Computed values

V<sub>2</sub>BiLiO<sub>7</sub> (C2), under uniaxial strain of -0.8% in the [001] direction; DFT-PBEsol; distance from Bi to its farthest first-shell neighbor 2.471 Å; average transverse strain 0.293 %
Bi2Sb2STe5 (Pm), +3% uniaxial strain along [100]; PBE+D3(BJ); distance from Bi to its farthest first-shell neighbor 3.252 Å; average transverse strain -1.037 %
In<sub>5</sub>GaSbBi<sub>5</sub> (Pmm2), under uniaxial strain of -1% in the [010] direction; PBE+D3(BJ); distance from Bi to its farthest first-shell neighbor 3.133 Å; average transverse strain 0.393 %
AlCoBi<sub>2</sub>O<sub>6</sub> (Pmm2), -2.4% isotropic strain within the (001) plane; rev-vdW-DF2 (remark: not the ground state); distance from Bi to its farthest first-shell neighbor 2.320 Å; strain along the (001) plane normal 2.614 %
TaBiV2O10 (Pm), at 6 GPa; DFT-PBE; distance from Bi to its farthest first-shell neighbor 2.292 Å; dilatation ΔV/V -4.582 %